compound; symmetry; system; method; computed energy gap [eV]; lab value
monoclinic Sb2AsTe; C2/m, No. 12; sheared by +4.5% between the [010] and [100] axes; hybrid DFT (HSE06); 0.00; -
monoclinic C18H8N4S2; C2/m, No. 12; under 1 GPa pressure; HISS; 1.73; -
hexagonal Y2PbC; P63/mmc, No. 194; lattice fixed to that of Y2SnC; HISS; 0.00; -
tetragonal Lu2BiO2; I4/mmm, No. 139; under 4 GPa pressure; hybrid DFT (HSE06); 0.00; Lu2BiO2 (ThCr2Si2 type, I4/mmm) at ambient pressure: band gap 0 eV (a metal, no gap)